Simulation summary

1. La<sub>4</sub>CmN<sub>5</sub> [I4]: r2SCAN meta-GGA calculated least direct gap 0.37 eV
2. Ti<sub>5</sub>Ta<sub>5</sub>Nb<sub>2</sub> [P-1]: r2SCAN meta-GGA volume 17.7 Å³ per atom
3. Nb<sub>4</sub>CAs<sub>2</sub> [Pbam]: r2SCAN meta-GGA volume 16.0 Å³ per atom
4. Co<sub>4</sub>Al<sub>13</sub> [C2/m]: r2SCAN meta-GGA interband ε2 (3 eV) 21, interband ε2 (5 eV) 13